DFT results

DFT-PBEsol predicts that a neutral In-on-P antisite (site 1 of 5) in In4GaP5 in Cm (30-atom cell, from the pure elements) has a formation energy of 2.73 eV. MACE-MPA-0 (machine-learned potential) predicts that the neutral O vacancy (V_O) (6-fold site) in hexagonal La₂O₃ (30-atom supercell, O-rich conditions) has a formation energy of 6.06 eV. RPBE gives a neutral Cu vacancy (site 1 of 2) in MgCu2SnTe4 in I-4 (32-atom cell, from the pure elements) (remark: doubtful: it includes the strain energy of another functional's geometry) a formation energy of 0.38 eV. DFT (LDA) predicts that the neutral O vacancy (V_O) in manganese oxide MnO in R3̄m (28-atom supercell, Mn-rich conditions) (remark: doubtful: it includes the strain energy of another functional's geometry) has a formation energy of 2.18 eV. r2SCAN+rVV10 gives a neutral Cd antisite on the Pb site (Cd_Pb) (site 2 of 2) in lead cadmium selenide PbCdSe₂ in P3m1 (32-atom supercell, elemental reference states) (remark: doubtful: it includes the strain energy of another functional's geometry) a formation energy of 0.34 eV. DFT (LDA) predicts that a neutral interstitial O atom (Oᵢ) in ordered Ge₁.₅Si₁.₅N₄ in C2 (28-atom supercell, elemental reference states) has a formation energy of 0.96 eV. DFT (LDA) gives a neutral Se antisite on the S site (Se_S) in MoNbSSe₃ in P3m1 (24-atom supercell, elemental reference states) (remark: doubtful: it includes the strain energy of another functional's geometry) a formation energy of 0.75 eV. DFT-PBE gives a neutral F interstitial in HfZr3S8 in P1 (24-atom cell, from the pure elements) (remark: doubtful: it includes the strain energy of another functional's geometry) a formation energy of -1.60 eV.